Calculated properties

Task: estimate the LAK on r2SCAN geometries result for an O atom (bonded to 2 In, 1 Ga and 1 Zn; 2.68 Å from the defect) at an O vacancy (charge +2; the missing O was bonded to 2 In, 1 Ga and 1 Zn; nearest metals In at 2.0 Å, Zn at 2.2 Å, Ga at 2.3 Å, In at 2.7 Å and Zn at 3.3 Å) in amorphous In-Ga-Zn oxide (In:Ga:Zn = 1:3:6) (remark: such values missed their lab check; a learned potential made the glass; includes a lasting rearrangement of the glass).
Answer: quadrupole coupling C_Q of ¹⁷O -2.86 MHz

Q: What does HSE06 on r2SCAN geometries give for an O atom (bonded to 2 Ga; to 1 In and 2 Ga without the defect; 2.58 Å from the defect) at an O vacancy holding one H (charge -1; as H on metal; the missing O was bonded to 1 In, 1 Ga and 1 Zn; nearest metals In at 2.2 Å, In at 2.6 Å, Ga at 3.3 Å, Zn at 3.6 Å and Ga at 3.8 Å) in amorphous In-Ga-Zn-O (In:Ga:Zn = 2:1:1) (remark: such values missed their lab check; a learned potential made the glass; it may ionize in a larger cell; metals trap two of the electrons, and in HSE06 such forms are almost never as stable as charge +1; includes a lasting rearrangement of the glass)?
A: The quadrupole coupling C_Q of ¹⁷O is 4.50 MHz.

Q: What does r²SCAN give for an O atom (bonded to 3 In; to 4 In without the defect; 1.88 Å from the defect) at interstitial H (charge -1; as a hydroxyl; nearest metals In at 2.4 Å, In at 2.5 Å, In at 2.6 Å, In at 2.9 Å and In at 3.1 Å) in amorphous In-Ga-Zn-O (In:Ga:Zn = 10:1:1) (remark: such values missed their lab check; a learned potential made the glass; it may ionize in a larger cell; metals trap two of the electrons, and in HSE06 such forms are almost never as stable as charge +1)?
A: The quadrupole coupling C_Q of ¹⁷O is 1.81 MHz and the field-gradient asymmetry η is 0.44.

Q: What does HSE06 on r2SCAN geometries give for an O atom (bonded to 2 In and 2 Zn at 1.98 to 2.26 Å) in melt-quenched amorphous InGaZnO<sub>4</sub> (quench rate 270 K/ps) (no defects, quench #2) (remark: such values missed their lab check; a learned potential made the glass)?
A: The quadrupole coupling C_Q of ¹⁷O is 3.61 MHz.